Computed values

r²SCANh run on B1 OSr finished: ΔEf = -2.97 eV/atom; vs experiment: formation enthalpy = -592 kJ/mol (NaCl type, 298 K)
r²SCAN+rVV10 run on sulvanite-type Cu3TaSe4 (P-43m) finished: ΔEf = -0.57 eV/atom
r²SCAN+rVV10 run on RbScTe2 (R-3m) finished: ΔEf = -1.47 eV/atom
DFT-r2SCAN run on CTiZr (#216) finished: ΔEf = -0.70 eV/atom